Computed values

crystal, case, theory, remark, result
amorphous Ga-Zn-O with Ga:Zn = 1:1, metal with a share of the trapped electrons at interstitial H (charge -1; with two electrons trapped on metals), r²SCAN ΔSCF, not checked against measurements; a learned potential made the glass; some sites may ionize in a larger cell; most sites include a lasting rearrangement of the glass, 1σ width of the Ga 2p core-level shift (CLS) distribution for the 38 sites where that species is Ga 0.26 eV; 1σ width of the Zn 2p core-level shift (CLS) distribution for the 27 sites where that species is Zn 0.37 eV
amorphous Ga-Zn-O with Ga:Zn = 1:2, metal with a share of the trapped electrons at an O vacancy holding one H (charge -1; with two electrons trapped on metals), r²SCAN ΔSCF, not checked against measurements; a learned potential made the glass; some sites may ionize in a larger cell; some sites include a lasting rearrangement of the glass; most sites are probably less stable than at charge +1, 1σ width of the Ga 2p core-level shift (CLS) distribution for the 18 sites where that species is Ga 0.33 eV; 1σ width of the Zn 2p core-level shift (CLS) distribution for the 25 sites where that species is Zn 0.32 eV